Within r2SCAN+rVV10, atomic fluorine on the bare Ir(111) surface (θ = 0.98 nm⁻²) is found to have a q_ads (Bader, net) of -0.59 e, a ΔΦ of 0.34 eV and an absolute value of the Hirshfeld magnetic moment on the adsorbate of 0.00 Bohr magnetons.

Within r2SCAN+rVV10, 1,3-dimethylimidazol-2-ylidene adsorbed on hydroxylated α-Al2O3(0001), with 15.3 bridging OH per nm² (undissociated, 0.73 molecules/nm²) is found to have a q_ads (Bader, net) of 0.08 e and an adsorption-induced vacuum level shift of -0.57 eV.

Within rev-vdW-DF2, CH2CHCC/β-Mo2N(001) (mixed Mo/N termination) (remark: the program warned about an electronic state) is found to have a total net Bader charge summed over the adsorbate atoms of -1.52 e, a Δφ on adsorption at 1.08 nm² per adsorbate of 0.13 eV and a top harmonic vibrational frequency of the adsorbed species of 2998 cm⁻¹.

H atom adsorbed on the Co(0001) surface was studied in rev-vdW-DF2, where its total net Bader charge summed over the adsorbate atoms equals -0.30 e, its Δφ on adsorption at 0.85 nm² per adsorbate equals -0.01 eV and its top harmonic vibrational frequency of the adsorbed species equals 1123 cm⁻¹.

CH2CHCCH2 adsorbed on Rh(111) was studied in rev-vdW-DF2, where its total net Bader charge summed over the adsorbate atoms equals -0.28 e, its Δφ on adsorption at 1.01 nm² per adsorbate equals -0.58 eV and its top harmonic vibrational frequency of the adsorbed species equals 3022 cm⁻¹.

Within r2SCAN+rVV10, HBr adsorbed on hydroxylated β-Ga2O3(010), with 5.8 terminal OH and 5.8 bridging OH per nm² (coverage 0.73 per nm², intact) (remark: at best metastable, as a reacted form is lower in r2SCAN+rVV10) is found to have a q_ads (Bader, net) of 0.02 e and an adsorption-induced vacuum level shift of 0.10 eV.

Within r2SCAN+rVV10, Hf(NMe2)4 adsorbed on GaN(0001), with NH2 on three in four of the top Ga atoms and NH3 on the rest (undissociated, 0.95 molecules/nm²) (remark: the slab has an unscreened polarization field) is found to have a q_ads (Bader, net) of 0.00 e and an adsorption-induced vacuum level shift of -0.13 eV.

atomic H adsorbed on InP(100)-(2×2), ending in P dimers with one H each (θ = 0.72 nm⁻²) was studied in r2SCAN+rVV10 (remark: a self-trapped state could be lower; the gap nearly closes, so it's sensitive to the cell and method), where its q_ads (Bader, net) equals -0.48 e, its adsorption-induced vacuum level shift equals -0.62 eV and its absolute value of the Hirshfeld magnetic moment on the adsorbate equals 0.00 Bohr magnetons.

Within r2SCAN+rVV10, atomic O adsorbed on bare tetragonal W2N(001), of the β-Mo2N type (θ = 0.68 nm⁻²) (remark: the surface is metastable, as it has a lower form) is found to have a q_ads (Bader, net) of -0.91 e, a ΔΦ of 0.25 eV and an absolute value of the Hirshfeld magnetic moment on the adsorbate of 0.00 Bohr magnetons.

Within r2SCAN+rVV10, O3 adsorbed on Ru(0001)-(2×2)-O with 0.25 ML O in hcp hollows (undissociated, 0.99 molecules/nm²) (remark: a lower site may have been missed; at best metastable, as a reacted form is lower in r2SCAN+rVV10) is found to have a q_ads (Bader, net) of -0.92 e and a ΔΦ of 0.34 eV.

hexafluorobutadiene adsorbed on bare Mo(110) (undissociated, 0.89 molecules/nm²) was studied in r2SCAN+rVV10 (remark: at best metastable, as a reacted form is lower in r2SCAN+rVV10), where its q_ads (Bader, net) equals -1.82 e and its ΔΦ equals 0.38 eV.

Within rev-vdW-DF2, CH3C(C)C(CH)CH3 adsorbed on Ru/Si-terminated CsCl-type RuSi(110) is found to have a total net Bader charge summed over the adsorbate atoms of -1.81 e, a Δφ on adsorption at 0.97 nm² per adsorbate of -1.04 eV and a top harmonic vibrational frequency of the adsorbed species of 3038 cm⁻¹.

SnCl4-adsorbed α-quartz SiO2 (0001) surface, 9.7 geminal silanol groups/nm² (undissociated, 0.70 molecules/nm²) was studied in r2SCAN+rVV10, where its q_ads (Bader, net) equals -0.03 e and its adsorption-induced vacuum level shift equals 0.50 eV.

Within rev-vdW-DF2, TiCp adsorbed on Si-terminated C54-TiSi2(111) is found to have a total net Bader charge summed over the adsorbate atoms of 0.81 e, a Δφ on adsorption at 1.36 nm² per adsorbate of -0.35 eV and a top harmonic vibrational frequency of the adsorbed species of 3157 cm⁻¹.

Within rev-vdW-DF2, Ni(cyclo-CCHCHCHCH)(NO) adsorbed on the Ni(111) surface (remark: a ligand is bound by another atom than usual) is found to have a total net Bader charge summed over the adsorbate atoms of -0.98 e, a Δφ on adsorption at 0.85 nm² per adsorbate of -0.76 eV and a top harmonic vibrational frequency of the adsorbed species of 3091 cm⁻¹.

NbH2Cp adsorbed on Si-terminated NbSi2(10-12) was studied in rev-vdW-DF2 (remark: the surface itself rearranges), where its total net Bader charge summed over the adsorbate atoms equals -0.04 e, its Δφ on adsorption at 1.53 nm² per adsorbate equals -0.62 eV and its top harmonic vibrational frequency of the adsorbed species equals 3159 cm⁻¹.

Within r2SCAN+rVV10, tBuCOOH adsorbed on hydroxylated monoclinic ZrO2(-111), with 4.5 bridging OH per nm² (coverage 0.75 per nm², intact) (remark: at best metastable, as a reacted form is lower in r2SCAN+rVV10) is found to have a q_ads (Bader, net) of -0.03 e and an adsorption-induced vacuum level shift of -0.37 eV.

Within rev-vdW-DF2, Al/Sc-terminated Al3Sc(111) with adsorbed AlBrI3 (remark: some starts fell apart, so it may be short-lived) is found to have a total net Bader charge summed over the adsorbate atoms of -0.72 e, a Δφ on adsorption at 1.16 nm² per adsorbate of 0.50 eV and a top harmonic vibrational frequency of the adsorbed species of 413 cm⁻¹.

tricarbonyl(1,3-cyclohexadiene)ruthenium adsorbed on bare RuAl(110) (undissociated, 1.00 molecules/nm²) was studied in r2SCAN+rVV10, where its q_ads (Bader, net) equals -2.21 e and its ΔΦ equals -0.57 eV.

Ni(CH2CHCH2)(CH2CHCH) adsorbed on Ni-terminated δ-Ni2Si(100) (axes b < a < c) was studied in rev-vdW-DF2, where its total net Bader charge summed over the adsorbate atoms equals -0.89 e, its Δφ on adsorption at 1.05 nm² per adsorbate equals -0.67 eV and its top harmonic vibrational frequency of the adsorbed species equals 3067 cm⁻¹.

Hf(NEt2)4 adsorbed on β-Si3N4(0001) with 6.0 F and 6.0 NH per nm² (undissociated, 0.67 molecules/nm²) was studied in r2SCAN+rVV10, where its q_ads (Bader, net) equals 0.06 e and its adsorption-induced vacuum level shift equals -0.02 eV.

Within r2SCAN+rVV10, AlCl3 adsorbed at the bare TiN(111) surface terminated by Ti atoms (undissociated, 1.08 molecules/nm²) (remark: the slab's magnetism is unchecked; the slab's magnetism is probably much exaggerated; at best metastable, as a reacted form is lower in r2SCAN+rVV10) is found to have a q_ads (Bader, net) of -1.27 e, a ΔΦ of -0.24 eV and an absolute value of the Hirshfeld magnetic moment on the adsorbate of 0.43 Bohr magnetons.

SiHF2 adsorbed on W(110) was studied in rev-vdW-DF2, where its total net Bader charge summed over the adsorbate atoms equals -0.59 e, its Δφ on adsorption at 1.14 nm² per adsorbate equals 0.35 eV and its top harmonic vibrational frequency of the adsorbed species equals 1590 cm⁻¹.

Within rev-vdW-DF2, Ni(cyclo[C(CHCH3)CHCHCHCH]) adsorbed on Ni/Si-terminated NiSi(111) is found to have a total net Bader charge summed over the adsorbate atoms of -0.80 e, a Δφ on adsorption at 1.16 nm² per adsorbate of -0.70 eV and a top harmonic vibrational frequency of the adsorbed species of 3151 cm⁻¹.